First-principles data

Compound	Space group	Case	Functional	Remark	Result
otherwise H-terminated Si(111)	-	band of the symmetric Si-H stretch of SiH3 bonded to Si (one mode per cell) at the reacting site after the step SiH4(g) → SiH3* + H* (at two neighbouring top atoms (bare Si and bare Si)), 1.2 nm² cell	r2SCAN+rVV10	the product may have lower forms	band position (harmonic approximation) 2199 1/cm; ν_anh (Morse estimate) 2122 1/cm; harmonic frequency with H replaced by D 1564 1/cm
α-cristobalite SiO2(101) with 4.9 single silanols per nm²	-	etch step (*O)3SiH + H2O(g) → (*O)3Si(OH) + H2(g) (H2O replacing H), 1.63 nm² cell	r2SCAN+rVV10	-	slab valence band maximum (VBM) including surface states, relative to vacuum, before reaction -8.08 eV; position of the slab's lowest empty level prior to reaction, with the vacuum level set to zero -1.38 eV; change in outward dipole moment per cell from the initial surface to the transition state 0.02 e Å
Sr2TiO4 in the Ruddlesden-Popper structure with 1 substitutional Pb on the Sr sublattice per 4-formula-unit cell	-	stress-free, space group Cm, the ideal Ruddlesden-Popper cell's axes a ≤ b, single domain at 0 K and fixed strain	r2SCAN+rVV10 with PBEsol's Born charges and ε∞	this method missed its lab check; the cell is polar, so this may be a frozen ferroelectric's response	Tr(ε_static)/3 58.1; static k-value in the a direction 84.0; static dielectric tensor component ε_bb 67.7; static k value in the c direction 22.6
H loss from adsorbed C2H4 to give CH2CH* and H* on the Al/Sc termination of Al3Sc(111) after preadsorption of 13.8 N atoms nm⁻²	-	1.16 nm² cell	harmonic transition-state theory on r2SCAN+rVV10//rev-vdW-DF2	the same calculation in rev-vdW-DF2 missed its lab check on clean surfaces' barriers; the layer has a lower arrangement that the search missed; the barrier may be too high, as the path starts above the reactants' lowest state; the surface itself rearranges; counts from the reactant's rearranged layer; the top may be too high, as its layer is in a higher form than the reactant's; the layer is metastable	log10 of the reactive uptake coefficient at 300 °C, excluding site blocking by the layer -3.7
rutile TiO2 with 2 Ti replaced by Lu and 1 oxygen vacancy in a supercell of 8 formula units	-	lowest arrangement found, stress-free, space group Imm2, the ideal rutile cell's axes a ≤ b	PBEsol on r2SCAN+rVV10 geometries	not checked against measurements	mean Ti Born charge Z* parallel to a 5.24 e; average Born effective charge of Ti along the b axis 5.24 e; mean Z*_cc(Ti) 5.97 e; mean Lu Born charge Z* parallel to a 4.03 e; average Born effective charge of Lu along the b axis 4.03 e; mean Z*_cc(Lu) 4.69 e
NbIr	P4/mmm	r2SCAN structure	HSE06 + Boltzmann transport with a constant relaxation time	the same calculation in r2SCAN missed its lab check on Hall coefficients for a constant mean free path; the lattice has imaginary phonons at 295 K in one or more functionals	ordinary Hall coefficient R_0 at 295 K in a weak field parallel to a (negative for electron-like carriers) 1.44 ×10⁻¹⁰ m³/C; ordinary Hall resistivity per unit field ρ_H/B at 295 K for weak B along c (negative for electron-like conduction) 0.937 ×10⁻¹⁰ m³/C; direction-averaged ordinary low-field Hall coefficient R_H at 295 K (negative for electrons) 1.27 ×10⁻¹⁰ m³/C
4H-silicon carbide	-	vacancy-vacancy pair (VSi–VC), on the quasi-cubic site of C and the quasi-cubic site of Si, net spin 1 μB at charge -1 and 0 μB at charge -2, in a metastable form at charge -2	DD-r2SCAN	such barriers missed their lab check, and real ones can be far lower	electron capture barrier E_b (classical, CCD, initial charge state q = -1) 0.23 eV; Marcus barrier for electron capture in charge state -1 0.24 eV
gaseous GeH2Cl2⁺	-	doublet, cation of: dichlorogermane	ωB97X-D3(BJ)	-	stockholder (Hirshfeld) charge on Ge 0.57 e; Hirshfeld partial charge on each hydrogen atom 0.04 e; Hirshfeld partial charge on each chlorine atom 0.17 e; spin population (Hirshfeld) of the germanium atom 0.01; unpaired spin population on each hydrogen from Hirshfeld analysis 0.00; unpaired spin population on each chlorine from Hirshfeld analysis 0.50